Computed values

Calculations on the Σ27 (115)[1-10] symmetric tilt grain boundary in bcc W with PBEsol (remark: not checked against measurements) yield a separation work of 5.52 J m⁻². Calculations on the fcc Cu Σ9 (11 11 -1)/(-1-11) [1-10] asymmetric tilt GB with r2SCAN (remark: not checked against measurements) yield a separation work of 2.56 J m⁻².